First-principles data

formula  symmetry  system  method  strain energy E_s [meV atom⁻¹]  average of the two in-plane principal stresses (tension taken as positive) [GPa]
InAl5As3Sb3  P3m1  -1.5% biaxial strain in the (11-20) plane  LDA  4.716  -1.944